crystal; symmetry; system; functional; density of states within about 0.2 eV of the Fermi level [states/eV per atom]
SnAgAu2; P-6m2, hexagonal; (11-20)-oriented surface, d_slab = 4.2 Å; rev-vdW-DF2; 0.427
Ga3Ta; -; (100) thin film, thickness ≈ 10 Å, Pd substituted for the outermost Ga; revPBE; 0.718